- MeOH adsorbate on a clean InAs(110) surface, coverage 0.64 per nm², intact: r2SCAN+rVV10 shortest bond from adsorbate O to surface In 2.34 Å, largest change in C-O bond length on adsorption 0.019 Å, largest change in O-H bond length on adsorption 0.016 Å, largest change in C-H bond length on adsorption -0.005 Å